Calculated properties

1. tetragonal Mn3Nb2Ta [P4/mmm], (100) slab, terminated by 3 Mn over TaNb2: DFT (r2SCAN) WF 3.84 eV
2. monoclinic Ti2CrS6 [C2/m], (40-1) slab, terminated by S over Cr: r2SCAN+rVV10 WF 6.11 eV
3. YMn6Ge6 [P6/mmm], (10-10) surface, ending in 2 Ge over 4 Mn: DFT (r2SCAN) WF 4.58 eV
4. Eu3Ag2 [P4/mbm], (110) surface, ending in Eu over Ag: DFT (r2SCAN) WF 2.84 eV
5. TbPdGa2 [Cmcm], (010) surface, ending in Tb over 2 Ga: DFT (r2SCAN) WF 3.43 eV
6. CeMg [P4/mmm], (001) surface, ending in half a plane of Mg over Ce: DFT (r2SCAN) WF 3.38 eV
7. tetragonal Sc5SiTe4 [I4/m], (100) slab, terminated by Te over Sc: DFT (r2SCAN) WF 3.32 eV
8. CaCu5 [P6/mmm], (10-11) surface, ending in half a plane of Cu over CaCu2: DFT (r2SCAN) WF 3.48 eV
9. orthorhombic FeMnSc [Imma], (101) slab, terminated by a half-occupied layer of Mn over Sc: DFT (r2SCAN) WF 2.95 eV
10. monoclinic AlPt6Y2 [C2/m], (001) slab, terminated by 3 Pt over Y: DFT (r2SCAN) WF 4.61 eV
11. ErAgPb [P-62m], (11-21) surface, ending in AgPb over Er: DFT (r2SCAN) WF 3.88 eV
12. shandite-type Sn2Co3S2, (0001) slab, terminated by a half-occupied layer of Sn over S: DFT (r2SCAN) WF 4.93 eV
13. rhombohedral SnRh2MgO6 [R3], (10-11) slab, terminated by a half-occupied layer of O over Rh, O, O and Sn: DFT (r2SCAN) WF 5.51 eV
14. orthorhombic Sn6NiDy2 [Cmmm], (001) slab, terminated by Dy2Sn2 over NiSn4: DFT (r2SCAN) WF 3.60 eV
15. tetragonal Au4HfY [P4/mmm], (100) slab, terminated by YAu2 over HfAu2: DFT (r2SCAN) WF 3.60 eV
16. tetragonal Si3C [P-4m2], (101) slab, terminated by Si over Si and SiC: DFT (r2SCAN) WF 4.61 eV
17. A15 SnMo3, (110) slab, terminated by Sn over Mo: DFT (r2SCAN) WF 4.48 eV
18. rhombohedral Al4Ti3C6 [R-3m], (10-11) slab, terminated by C over Ti and Al: DFT (r2SCAN) WF 4.73 eV
19. orthorhombic NiMn2VP2 [Pmc21], (001) slab, terminated by a half-occupied layer of V over Mn: DFT (r2SCAN) WF 3.50 eV
20. tetragonal InNbHf2 [P4/mmm], (100) slab, terminated by NbIn over 2 Hf: DFT (r2SCAN) WF 3.46 eV
21. hexagonal GaNbTaC [P63mc], (10-11) slab, terminated by C over Ga and Ta: DFT (r2SCAN) WF 4.51 eV
22. hexagonal Pd5Ca [P6/mmm], (10-10) slab, terminated by CaPd over Pd: DFT (r2SCAN) WF 3.21 eV
23. cubic Bi4Ba3O12 [Im-3m], (110) slab, terminated by a half-occupied layer of O over O: DFT (r2SCAN) WF 5.62 eV
24. Cu2CdGeSe3S [Cm], (010) surface, ending in half a plane of CuSe over CdGeSeS: DFT (r2SCAN) WF 5.52 eV